DFT results

We ran PET-OMAD-S (machine-learned potential) on CaZrP (P4/nmm) and found that its volume per atom is 21.2 Å³/atom.